Task: estimate the r²SCAN result for Y3Mg3PdPtCu (space group P-6).
Answer: mean Bader atomic volume of yttrium 17.1 Å3, mean Bader atomic volume of magnesium 8.4 Å3, mean Bader atomic volume of palladium 37.2 Å3, mean Bader atomic volume of platinum 39.2 Å3 and mean Bader atomic volume of copper 39.2 Å3

Q: What does r²SCAN give for orthorhombic Sr2AuO3 (space group No. 71)?
A: The mean Bader atomic volume of strontium is 16.8 Å3, the mean Bader atomic volume of gold is 19.1 Å3 and the mean Bader atomic volume of oxygen is 14.5 Å3.